1. amorphous Hf0.6La0.4O1.8 on GaN: dielectric-dependent PBE0 (remark: a learned potential made the glass) theoretical gate dielectric bandgap 5.833 eV
2. Ru(0001)/RhSi(110) interface: r2SCAN+rVV10 film–substrate separation 1.78 Å
3. TiAl on CdTe(001): r2SCAN with HSE06 band edges (remark: this method failed a lab check: a barrier's change between two contacts on one III–V crystal; this method failed a lab check: a barrier's change between two nitrides or other such compounds on Si or Ge) n-type SBH 0.46 eV, p-type SBH 0.78 eV
4. crystalline Ti$_{3}$ScN$_{4}$/a-HfO$_{2}$ stack: r²SCAN (remark: a learned potential made the glass) metal work function after separation from the dielectric 2.412 eV, unrelaxed work of adhesion 1.865 J m-2
5. Cmc21 SrBi2Ta2O9(100) on P4/nmm SnO(001): r2SCAN+rVV10 with HSE06 band edges band offset VBM(SrBi$_{2}$Ta$_{2}$O$_{9}$) − VBM(SnO) -2.96 eV, band offset CBM(SrBi$_{2}$Ta$_{2}$O$_{9}$) − CBM(SnO) 0.53 eV
6. Ag(111)/Pt$_{2}$Si(101) interface: r2SCAN+rVV10 work of interfacial separation per unit area 2.27 J m-2, work of adhesion (lesser of the work of separation and twice the metal surface energy) 2.27 J m-2, wetting angle θ 34 °, film–substrate separation 2.24 Å
7. P4/nmm Ta2Se(001) on Fm-3m SrS(100): r2SCAN+rVV10 (remark: this method failed a lab check: work of separation) interface separation energy 0.39 J m-2
8. I-42d CuInSe2(110) on F-43m CdS(110): r2SCAN+rVV10 with dielectric-dependent hybrid r2SCAN band edges (remark: this method missed its lab check) band offset CBM(CuInSe$_{2}$) − CBM(CdS) -0.39 eV; vs measured: the interface of CdS with CuInSe2 (chalcopyrite): conduction band offset 0.7 eV (in size, single crystal, (011) face, 298 K, CdS deposited at room temperature, non-reactive interface, photoelectron spectroscopy)
9. monoclinic As$_{2}$S$_{3}$(010) grown on cubic RuSi(110): r2SCAN+rVV10 with HSE06 band edges band offset VBM(As$_{2}$S$_{3}$) − VBM(RuSi) -0.90 eV, band offset CBM(As$_{2}$S$_{3}$) − CBM(RuSi) 1.11 eV
10. Tb on AlGaN2(10-10): r2SCAN with HSE06 band edges (remark: this method failed its lab check; 4f levels left out) n-type SBH 1.11 eV, p-type SBH 3.08 eV
11. Si dissolved in Pd at 400 K: r²SCAN GB segregation free energy -1.371 eV, lowest site segregation energy ΔE$_{seg}$ -1.744 eV, excess volume per solute atom -3.550 Å³
12. LaScO$_{3}$/PbZr$_{0.5}$Ti$_{0.5}$O$_{3}$ heterojunction, pseudomorphic on PbZr$_{0.5}$Ti$_{0.5}$O$_{3}$(001): a dielectric-dependent hybrid+SOC (remark: this method failed a lab check: barrier for electrons) band offset CBM(PbZr$_{0.5}$Ti$_{0.5}$O$_{3}$) − CBM(LaScO$_{3}$) -2.036 eV